DFT results

At the r2SCAN+rVV10 level, charge-compensated Ni-doped tetragonal ZrO2 (P42/nmc) with Ni on 3.12% of cation sites and vacancies on 1.56% of O sites (fully relaxed, single Zr31NiO63 SQS) shows an average Born effective charge of Ni of 2.22 e, an average Born effective charge of Zr of 5.42 e and an average Born effective charge of O of -2.70 e. According to r2SCAN+rVV10, polar orthorhombic (Pca21) Hf0.5Zr0.5O2 with Ni on 9.38% of the cation sites and compensating vacancies on 4.69% of the O sites (fully relaxed, single Zr15Hf14Ni3O61 SQS) has an average Born effective charge of Ni of 2.15 e, an average Born effective charge of Hf of 5.16 e, an average Born effective charge of Zr of 5.30 e and an average Born effective charge of O of -2.59 e. At the r2SCAN+rVV10 level, polar orthorhombic (Pca21) ZrO2 with Ni on 9.38% of the cation sites and compensating vacancies on 4.69% of the O sites (fully relaxed, single Zr29Ni3O61 SQS) shows an average Born effective charge of Ni of 2.14 e, an average Born effective charge of Zr of 5.32 e and an average Born effective charge of O of -2.64 e.